1. In2AlGaS4 (space group Cm): PBEsol+D3(BJ) (remark: doubtful: it includes the strain energy of another functional's geometry) excess enthalpy over a mechanical mixture of Ima2 InAlS<sub>2</sub> and Ima2 InGaS<sub>2</sub> 1.766 meV/atom